Calculated properties

Formula, Space group, System, Theory, Remark, Result
Ba2MgSe3, Pnma, T = 600 K, r²SCAN+rVV10, -, a-axis lattice thermal conductivity of a single 100 nm grain 0.75 W/m-K; lattice contribution to the thermal conductivity along b within one grain of size 100 nm 1.1 W/m-K; c-axis κ_ph within one 100 nm crystallite 0.59 W/m-K
Nb2MoSn, P4_2/mmc, -, r2SCAN, -, ρ (I ∥ a) at 300 K 110 μΩ-cm; ρ (I ∥ c) at 300 K 87 μΩ-cm
Sr6CaHf(BO3)6, R-3, -, r2SCAN, -, centroid of the Sr-projected phonon DOS 131 cm^-1; centroid of the Ca-projected phonon DOS 225 cm^-1; centroid of the Hf-projected phonon DOS 166 cm^-1; centroid of the B-projected phonon DOS 896 cm^-1; centroid of the O-projected phonon DOS 464 cm^-1
double perovskite Ba2MgTeO6, -, T = 300 K, r2SCAN, -, median mean free path of heat-carrying phonons 53 nm; median speed of heat-carrying phonons 3.2 km/s; median phonon scattering time for heat-carrying modes 15 ps
CdSiN2, Pna2_1, hole carriers, HSE06 + SOC, -, S at carrier concentration 1e+18 cm⁻³ and T = 600 K 697 μV K⁻¹; S at carrier concentration 1e+19 cm⁻³ and T = 600 K 499 μV K⁻¹; S at carrier concentration 1e+20 cm⁻³ and T = 600 K 304 μV K⁻¹; S at carrier concentration 1e+21 cm⁻³ and T = 600 K 132 μV K⁻¹
Sc3MgC, Pm-3m, -, r2SCAN, without LO-TO splitting, highest phonon wavenumber at q = 0 (without LO–TO splitting) 376 cm^-1
KLaPdO3, C2/m, hole carriers, r²SCAN + SOC, "The undoped crystal's own electrons and holes change the coefficient by 10 μV/K or more up to 10¹⁹ per cm³ at 600 K and up to 10²⁰ at 900 K, and the second set's often at heavier doping and lower temperature too. Those values, of which some even have their sign reversed, hang on the gap, and on giving electrons and holes the same relaxation time. r2SCAN usually makes a gap too narrow. HSE06 gives these bands a gap of 2.19 eV", peak relaxation-time-normalized power factor at 300 K 13 ×10¹⁰ W/(m K² s); peak relaxation-time-normalized power factor at 600 K 26 ×10¹⁰ W/(m K² s); peak relaxation-time-normalized power factor at 900 K 34 ×10¹⁰ W/(m K² s)
ScGaO3, R-3, -, r2SCAN, -, vibrational frequency with the highest IR intensity 426 cm^-1; infrared intensity I_IR of the strongest IR-active phonon 1691 km/mol; sum of infrared (IR) band intensities 4782 km/mol; highest polar LO phonon frequency 718 cm^-1